First-principles data

TiSi2O6 in C2, monoclinic by GGA-PBE (remark: doubtful: it includes the strain energy of another functional's geometry) -> enthalpy of formation -2.78 eV atom⁻¹
PdPt3 in Pmmm by GGA-PBEsol -> enthalpy of formation -0.02 eV atom⁻¹
Zr2SiPb in Pmn21, orthorhombic by GGA-PBEsol -> enthalpy of formation -0.50 eV atom⁻¹
Pb2Hg3Se5 in I-4m2, tetragonal by PET-MAD-S 1.6 (machine-learned potential) -> enthalpy of formation -0.32 eV atom⁻¹